* BaSrTi2O6 (space group I4mm): PBE0 calculated widest DOS gap near the Fermi level EF 4.059 eV, calculated energy of the lowest unoccupied state relative to the highest occupied state 4.059 eV; vs measured: Ba0.5Sr0.5TiO3 (alloy, Pm-3m): optical gap = 3.2 eV (film, spin-coated at 8000 rpm on Si(100), annealed 850 C, reflectance Tauc plot)
* AcH2 (111) surface (space group #225), t_film = 6.7 Å: GGA-PBEsol specific surface energy 0.69 J m-2
* CoNiAsSb (11-20) surface (space group #156), t_film = 7.4 Å: GGA-PBEsol specific surface energy 1.19 J m-2
* FeCoPd (space group I4mm), (110) surface, 7.8 Å film: GGA-PBEsol net magnetic moment μ 1.65 μB/atom